{"formula": "bare, unpassivated (100) TiN", "case": "surface Ti atom (bonded to 5 N, and to C of the adsorbate; 0.1 Å above the adsorbate-free surface's top heavy atom) beside the adsorbed product of the step GaMe3 → GaMe2* + Me*, coverage 0.86 × 10¹⁴ cm⁻²", "xc": "PBEsol ΔSCF on r2SCAN+rVV10 geometries", "remark": "its lab check passed, but had no case like this; the program warned about the relaxation's electronic state; the product may have lower forms", "Ti 2p3/2 core-level shift with respect to the substrate line [eV]": 0.27}
{"formula": "hydroxylated anatase TiO2(001) surface (4.7 terminal OH/nm²)", "case": "Ti atom (in C6H16N2Ti; bonded to 2 N, and to 2 O of the surface) of the adsorbed product of the step O-H* + O-Ti(NEtMe)3* → (O)2Ti(NEtMe)2* + HNEtMe (earlier: Ti(NEtMe)4 binds at O-H and loses NEtMe as HNEtMe), coverage 0.78 × 10¹⁴ cm⁻²", "xc": "r2SCAN ΔSCF on r2SCAN+rVV10 geometries", "remark": "not checked against measurements; the real surface's full reconstruction is left out; the product may have lower forms; less sure for a transition metal in a compound", "core-level Ti 2p3/2 binding-energy shift (relative to Ti bonded to 4 N in gaseous Ti(NEtMe)4) [eV]": 1.35, "initial-state part of the Ti 2p3/2 shift (relative to Ti bonded to 4 N in gaseous Ti(NEtMe)4) [eV]": 2.09, "final-state (screening) part of the Ti 2p3/2 shift (relative to Ti bonded to 4 N in gaseous Ti(NEtMe)4) [eV]": -0.74}
{"formula": "adsorbate-free Mo(110)", "case": "Ti atom (bonded to 4 F, and to Mo of the surface) of intact adsorbed TiF4, coverage 0.89 × 10¹⁴ cm⁻²", "xc": "r2SCAN ΔSCF on r2SCAN+rVV10 geometries", "remark": "not checked against measurements; less sure for a transition metal in a compound", "XPS chemical shift of Ti 2p3/2 vs. Ti bonded to 4 F in TiF4(g) (adsorbate-free surface work function added) [eV]": -7.27, "initial-state Ti 2p3/2 binding energy shift (vs. Ti bound to 4 F in gaseous TiF4, work function of the adsorbate-free surface added) [eV]": -1.97, "final-state (FS) term of the Ti 2p3/2 CLS (ref. Ti bound to 4 F in TiF4 gas, adsorbate-free surface WF added) [eV]": -5.30}
{"formula": "clean, distorted cubic TaN(100) surface", "case": "Ti atom (bonded to 4 Cl, and to N and 2 Ta of the surface) of intact adsorbed TiCl4, coverage 0.65 × 10¹⁴ cm⁻²", "xc": "PBEsol ΔSCF on r2SCAN+rVV10 geometries", "remark": "not checked against measurements; the thin slab distorts; the surface is metastable, as it has a lower form; the slab is probably too thin, so it may be 0.4 eV off; less sure for a transition metal in a compound", "XPS chemical shift of Ti 2p3/2 vs. Ti bonded to 4 Cl in TiCl4(g) (adsorbate-free surface work function added) [eV]": -6.56}